optB88-vdW gives Cs2LiSb (F-43m) (remark: without LO-TO splitting) a maximum zone-center phonon frequency (no LO-TO splitting) of 152 cm⁻¹.